DFT results

Sc2AlBi3 (space group P-6m2) | PBE+rVV10L | electronic DOS in a window of about ±0.2 eV centered on the Fermi energy 0.363 states/eV per atom
SiGe (space group P6<sub>3</sub>/mmc, #194) | PW91 | electronic DOS in a window of about ±0.2 eV centered on the Fermi energy 0.371 states/eV per atom
CoNi<sub>3</sub>SiGe<sub>3</sub> (space group Pm, #6) | vdW-DF-cx | electronic DOS in a window of about ±0.2 eV centered on the Fermi energy 0.335 states/eV per atom
CoCuAl<sub>2</sub> (space group P4/mmm, #123), at 5 GPa | DFT (PBEsol) | electronic DOS in a window of about ±0.2 eV centered on the Fermi energy 0.465 states/eV per atom